Calculated properties

[HISS+SOC] Th₂N₂Se (P-3m1, no. 164), under uniaxial strain of +2% in the [1-100] direction, other dimensions fixed: calculated lowest direct band-gap energy E_dir = 2.855 eV